Computed values

| Formula | Space group | System | Theory | Remark | Highest optical phonon frequency at Γ [cm-1] |
|---|---|---|---|---|---|
| strontium nitride chloride (Sr2NCl) | #166 | - | r2SCAN | without LO-TO splitting | 394 |
| PtV5C2 | #71 | - | PBEsol | without LO-TO splitting | 657 |
| TaWCo9Cu | R3m | - | SevenNet-0 (machine-learned potential) | without LO-TO splitting | 273 |
| SnCdS | #11 | - | PBEsol | without LO-TO splitting | 243 |
| Ga3PdLa2 | #69 | - | PET-OMat-S (machine-learned potential) | without LO-TO splitting | 217 |
| Ni2Rh5Hf | #139 | - | PET-OMat-S (machine-learned potential) | without LO-TO splitting | 243 |
| Co2TiP2 | #139 | - | PBEsol | without LO-TO splitting | 542 |
| SnHgTl2S4 | #5 | - | MACE-MPA-0 (machine-learned potential) | without LO-TO splitting | 330 |
| Ga2Li2YCa | #164 | - | PBEsol | without LO-TO splitting | 379 |
| K2CdTiO4 | I-4 | - | PBEsol | without LO-TO splitting | 747 |
| BiGd4SbN4 | #123 | - | r2SCAN | without LO-TO splitting | 526 |
| chromium(II) pyrophosphate (Cr2P2O7) | #14 | - | PET-OMat-S (machine-learned potential) | without LO-TO splitting | 1155 |
| InAu2Sb2 | #194 | - | PET-OMAD-S (machine-learned potential) | without LO-TO splitting | 150 |
| PbSc4AsTe2 | #10 | - | HSE06 | without LO-TO splitting | 246 |
| YIn2Ga2P5 | Immm | - | MACE-MPA-0 (machine-learned potential) | without LO-TO splitting | 286 |
| Ga3Ir2RuSc3 | #189 | - | SevenNet-l3i5 (machine-learned potential) | without LO-TO splitting | 252 |
| NiRb3H6 | #225 | - | PBEsol | without LO-TO splitting | 1640 |
| Pt2PdCo2 | #12 | - | PET-OMat-S (machine-learned potential) | without LO-TO splitting | 218 |
| Ge7S6Te | #166 | - | PET-MAD-S 1.6 (machine-learned potential) | without LO-TO splitting | 243 |
| Pb2V3HfC2 | #156 | - | PET-OMAD-S (machine-learned potential) | without LO-TO splitting | 649 |
| Sn5Se3Te2 | R-3m | - | MACE-MPA-0 (machine-learned potential) | without LO-TO splitting | 145 |
| Au4W | #87 | - | PBEsol | without LO-TO splitting | 152 |
| ZnPbTe2 | #123 | - | MACE-MPA-0 (machine-learned potential) | without LO-TO splitting | 107 |
| Ni4Ti4GeSi3 | #6 | - | PET-OMat-S (machine-learned potential) | without LO-TO splitting | 412 |
| C8H32B6CrO2 | #14 | under 4.5 GPa pressure | rVV10 | not the ground state; without LO-TO splitting | 3106 |
| Ni5Pd4Fe4 | #87 | - | EAM (force field) | without LO-TO splitting | 256 |
| C20H16Cl4Cu4As4 | #2 | - | rVV10 | without LO-TO splitting | 3110 |
| PtHfSr2O6 | #225 | - | MACE-MPA-0 (machine-learned potential) | without LO-TO splitting | 753 |
| Cd5Sr | #216 | - | LDA | without LO-TO splitting | 215 |
| Cu3Pd4Ge | #139 | - | MACE-MPA-0 (machine-learned potential) | without LO-TO splitting | 207 |
| HgIrTe4 | #10 | - | SevenNet-0 (machine-learned potential) | without LO-TO splitting | 137 |
| In4CdPd | #123 | - | PBEsol | without LO-TO splitting | 163 |